{"compound": "O₄RhTa(110) surface", "space_group": "I4₁md", "system": "t_film = 9.5 Å", "method": "r²SCAN", "ionization energy [eV]": 6.78}
{"compound": "LuF3", "space_group": "P-3m1", "system": "(10-10) surface, 10.1 Å film", "method": "revPBE", "ionization energy [eV]": 8.49}
{"compound": "iridarsenite (iridium diarsenide)", "system": "(010) surface, t_film = 12.2 Å", "method": "GGA-PBE", "ionization energy [eV]": 4.90}
{"compound": "ordered Zr₀.₅Ti₀.₅O₂(100) surface", "space_group": "C2/m", "system": "t_film = 10.1 Å", "method": "GGA-PBEsol", "ionization energy [eV]": 6.03}
{"compound": "ordered In₀.₅Ga₀.₅Te", "system": "isolated sheet", "method": "r²SCAN", "remark": "doubtful", "ionization energy [eV]": 5.64}
{"compound": "AsFMo", "space_group": "R3m", "system": "isolated sheet, 2 monolayers", "method": "LDA", "remark": "doubtful", "ionization energy [eV]": 5.98}
{"compound": "AlCl₄Cr₃O₄", "system": "isolated sheet", "method": "r²SCAN", "remark": "doubtful", "ionization energy [eV]": 6.41}
{"compound": "trigonal yttrium oxysulphide(112̄0) surface", "system": "t_film = 3.8 Å", "method": "GGA-PBE", "ionization energy [eV]": 5.00}
{"compound": "beta-silicon nitride(0001) surface", "system": "t_film = 7.3 Å", "method": "RPBE", "ionization energy [eV]": 5.58}
{"compound": "AlInPSb(112̄0) surface", "space_group": "R3m", "system": "t_film = 6.4 Å", "method": "GGA-PBEsol", "ionization energy [eV]": 5.08}
{"compound": "WZ indium phosphide(101̄0) surface", "system": "t_film = 10.8 Å", "method": "r2SCAN+SOC", "ionization energy [eV]": 5.36, "expt.": "InP (phase not stated): ionisation energy = 5.69 eV (photothreshold)"}
{"compound": "cubic scandium nitride(001) surface", "system": "t_film = 13.6 Å", "method": "r²SCAN", "ionization energy [eV]": 3.71}
{"compound": "InGaO3", "space_group": "R-3", "system": "(10-11) surface, 8.6 Å film", "method": "GGA-PBEsol", "ionization energy [eV]": 6.49}
{"compound": "barium chloride", "system": "(001)-cut slab, ca. 9 Å thick, outermost chlorine exchanged for bromine", "method": "LDA", "ionization energy [eV]": 7.05}
{"compound": "epsilon-gallium telluride", "system": "isolated sheet, 1 monolayer", "method": "PBEsol+D3", "ionization energy [eV]": 5.30, "expt.": "GaTe (C2/m): ionisation energy = 4.95 eV"}
{"compound": "InScO3", "space_group": "R3c", "system": "(11-20) surface, 5.5 Å film", "method": "LDA", "ionization energy [eV]": 6.74}
{"compound": "4H-SnSe2", "space_group": "P63mc", "system": "sheet, 3 layers", "method": "HSE", "remark": "doubtful", "ionization energy [eV]": 6.38}
{"compound": "Zn2SSe", "space_group": "P3m1", "system": "(11-20) surface, 7.9 Å film", "method": "r²SCAN", "ionization energy [eV]": 6.32}
{"compound": "Cd₃S₂Se(010) surface", "space_group": "Imm2", "system": "t_film = 12.6 Å", "method": "GGA-PBEsol", "ionization energy [eV]": 5.77}
{"compound": "bismuth sulfoiodide(010) surface", "space_group": "Pnma", "system": "t_film = 4.2 Å", "method": "PW91", "ionization energy [eV]": 6.40, "expt.": "BiSI (Pnma): ionisation energy = 6.1 eV (approximate; BiOI contamination observed on sample surface)"}
{"compound": "rhombohedral lithium niobate(112̄0) surface", "space_group": "R3c", "system": "t_film = 7.8 Å", "method": "GGA-PBE", "ionization energy [eV]": 7.19}
{"compound": "Ge3Si", "space_group": "C2/m", "system": "(100) surface, 13.0 Å film, hydrogen-capped", "method": "r²SCAN", "ionization energy [eV]": 4.59}
{"compound": "GaInS₃(101̄0) surface", "space_group": "R32", "system": "t_film = 5.6 Å", "method": "PBE+D4", "ionization energy [eV]": 6.19}
{"compound": "ordered In₀.₅Al₀.₅N(112̄0) surface", "space_group": "P3m1", "system": "t_film = 6.6 Å", "method": "HSE06@PBE", "ionization energy [eV]": 6.21}
{"compound": "AlAs₅GaIn₃(112̄0) surface", "space_group": "R3m", "system": "t_film = 4.2 Å", "method": "TPSS", "ionization energy [eV]": 5.24}
{"compound": "In3GaSe4", "system": "sheet", "method": "rev-vdW-DF2", "remark": "doubtful", "ionization energy [eV]": 6.20}
{"compound": "AsGaInP(010) surface", "space_group": "Cm", "system": "t_film = 8.3 Å", "method": "HSE06@PBE", "ionization energy [eV]": 5.46}
{"compound": "AsCdIZn(112̄0) surface", "space_group": "R3m", "system": "t_film = 4.4 Å", "method": "GGA-PBE", "ionization energy [eV]": 5.61}
{"compound": "wurtzite magnesium oxide(112̄0) surface", "system": "t_film = 9.9 Å", "method": "GGA-PBEsol", "ionization energy [eV]": 5.70, "expt.": "MgO (Fm-3m): ionisation energy = 6.7 eV (MIES)"}
{"compound": "BInP₂(112̄0) surface", "space_group": "P3m1", "system": "t_film = 3.7 Å", "method": "PBE+D3(BJ)", "ionization energy [eV]": 5.26}
{"compound": "LaLuNa₂S₄(010) surface", "space_group": "C2/m", "system": "t_film = 10.1 Å", "method": "HSE", "ionization energy [eV]": 5.31}
{"compound": "scheelite-type thorium germanate(001) surface", "system": "t_film = 14.3 Å", "method": "GGA-PBEsol", "ionization energy [eV]": 6.79}